bare Au(100) slab, recoil ejection of Au from the surface, outermost Au atom (8 Au–Au bonds to the surface) given a recoil energy of 4.465 eV along the outward normal, 1.35 nm² cell, 0 K, single trajectory / r2SCAN molecular dynamics / upward displacement of the Au atom at 262.35 fs: 3.52 Å / upward displacement of the Au atom at 346.35 fs: 4.03 Å